Calculated properties

## hydroxylated monoclinic HfO2(-111), with 2.3 terminal OH and 2.3 bridging OH per nm², band of the O-H stretch of hydrogen-bonded OH bonded to two Hf (one mode per cell) at the reacting site after the step O-H* + SiMe3Cl → O-SiMe3* + HCl, 1.3 nm² cell
GGA-PBEsol results
remark: not checked against measurements; the product may have lower forms; rough, from few k-points
infrared intensity (per cell, summed over both in-plane directions): 1200 km/mol

## CO2/Pt(111)
detailed balance with unit sticking on optB88-vdW//rev-vdW-DF2 results
remark: the same calculation in rev-vdW-DF2 missed its lab check on binding energies
log10 of the desorption rate constant in s⁻¹ (200 °C): 11.8
log10 of the desorption rate constant in s⁻¹ (300 °C): 12.0
log10 of the desorption rate constant in s⁻¹ (400 °C): 12.2